Simulation summary

Calculations on Hf3SeS4Te [P1] with r²SCANh (remark: doubtful: it includes the strain energy of another functional's geometry) yield an enthalpy of mixing ΔH_mix from the R3 end members Hf3Se5Te and Hf3S5Te of -0.693 meV/atom.